Calculated properties

Sc<sub>2</sub>Zn<sub>5</sub>Pb [No. 38] by MACE-MPA-0 (machine-learned potential) (remark: doubtful: it relaxed to a cell whose proportions differ from the given one's by over 8%) → cell volume per atom 18.5 Å³/atom
BeCdGe<sub>2</sub>P<sub>4</sub> [No. 82] by PET-OMAD-S (machine-learned potential) → cell volume per atom 19.6 Å³/atom